α-cristobalite SiO2(101) with 4.9 single silanols per nm², band of the bend of OH bonded to Si (mixed with the Si-O stretch of OH bonded to Si; motion of the slab's own bonds; the higher in wavenumber of 2 such; one mode per cell) at the reacting site after the step O-HfCl3* + H2O2 → O-HfCl2(OOH)* + HCl (earlier: HfCl4 binds at O-H and loses Cl as HCl), 1.6 nm² cell
functional: r2SCAN+rVV10
remark: not checked against measurements; the product may have lower forms
out-of-plane IR intensity per cell: 3.2 km/mol